ordered Cd$_{0.5}$Hg$_{0.25}$Zn$_{0.25}$S (space group No. 156) by PBEsol (remark: doubtful) => mean high-frequency relative permittivity 7.407, mean phonon thermal conductivity κ$_{ph}$ at a temperature of 300 K 2.708 W/(m K), in-plane (⊥ c) lattice thermal conductivity at 300 K 3.222 W/(m K), κ$_{L}$,c(300 K) 1.679 W/(m K), orientation-averaged phonon thermal conductivity at 300 K for isotopically pure material 2.763 W/(m K), polarization-averaged long-wavelength refractive index 2.722
TaNbCo3Cu (space group R3m), -1.5% biaxial strain in the (0001) plane by PET-OMat-S (machine-learned potential) => E$_{strained}$ − E$_{unstrained}$ 6.930 meV/atom, mean in-plane stress σ$_{∥}$ (positive = tensile) -5.850 GPa
MgTiF$_{6}$ (space group No. 225) by HSE06+BSE => binding energy E$_{bind}$ of the lowest momentum-direct exciton 3.594 eV, lowest bright exciton energy 4.586 eV, real part of the complex refractive index at 589 nm with excitonic effects 1.565
ordered Si$_{0.5}$Ge$_{0.5}$ (space group No. 164), biaxially strained by -1.5% in the (0001) plane by BEEF-vdW => V/N 21.5 Å³ per atom
ordered Sr$_{0.5}$Ca$_{0.5}$ZrN$_{2}$ (space group No. 99) by PET-OMAD-S (machine-learned potential) => lowest optical phonon frequency at Γ (imaginary shown as negative) -82.65 cm-1
PbPdPt$_{2}$O$_{6}$ (space group No. 65) by PBEsol => ΔH$_{f}$ -0.68 eV per atom
V3Ta2NbC6 (space group P4mm) by SevenNet-0 (machine-learned potential) (remark: without LO-TO splitting) => highest phonon wavenumber at q = 0 (without LO–TO splitting) 655 cm-1
Cd$_{4}$PbS$_{5}$ (space group No. 160) by TASK (remark: doubtful) => orientationally averaged effective hole mass (harmonic average) 1.198 m_e
CaLaSe$_{2}$ (space group No. 166) by PBEsol (remark: without LO-TO splitting) => highest phonon wavenumber at q = 0 (without LO–TO splitting) 200 cm-1
PdTe5 (space group P2/m) by PBEsol => electronic density of states near the Fermi level (within about 0.2 eV) 0.437 states/eV per atom
Pb6CdTe7 (space group I4/mmm) by PBEsol (remark: without LO-TO splitting) => highest phonon wavenumber at q = 0 (without LO–TO splitting) 129 cm-1
ordered Mg$_{0.25}$Cd$_{0.75}$S$_{0.5}$Te$_{0.5}$ (space group No. 38) by PBEsol (remark: doubtful) => mean high-frequency relative permittivity 7.070, polarization-averaged long-wavelength refractive index 2.659